Calculated properties

| Formula | Space group | Case | Theory | Surface energy [J/m²] |
|---|---|---|---|---|
| EuHg | Pm-3m | (100) surface, ending in half a plane of Hg over Eu | r²SCAN | 0.88 |
| YCo2In | Pmma | (001) surface, ending in In over Y | r²SCAN | 0.90 |
| RbNaS (001) | P4/nmm | terminated by Rb over S | r²SCAN+rVV10 | 0.26 |
| Ru₂Al₃ (103) | I4/mmm | terminated by Al over Ru | r²SCAN | 2.52 |
| α-uranyl hydroxide (001) | - | terminated by OH over O | r²SCAN+rVV10 | 0.59 |
| molybdenum diarsenide (001) | C2/m | terminated by As over Mo | r²SCAN | 1.24 |
| scheelite-type sodium perrhenate (101) | - | terminated by Na over O | r²SCAN | 0.23 |
| TaIr (001) | Pmma | terminated by Ta over 2 Ir | r²SCAN | 2.58 |
| YNiSi (101) | Pnma | terminated by Y over YNiSi | r²SCAN | 1.14 |
| CaSn(BO₃)₂ (101̄4) | R3̄ | terminated by O over O and B | r²SCAN | 0.95 |
| Ca3Al2TiO8 | P21 | (10-1) surface, ending in CaAl over O | r²SCAN | 1.91 |
| Sr2Cu2S3 | C2/m | (20-1) surface, ending in Cu over S | r²SCAN | 0.48 |
| YScN₂ (110) | P4/mmm | terminated by YScN₂ over YScN₂ | r²SCAN | 1.04 |
| Y5GaS9 | P-1 | (11-1) surface, ending in Y5S9 over 2 Ga | r²SCAN+rVV10 | 0.62 |
| ZrGeO4 | I41/amd | (110) surface, ending in 2 O over ZrGe | r²SCAN | 1.28 |
| Y₂HfO₅ (110) | Cmcm | terminated by 2 O over O | r²SCAN | 0.90 |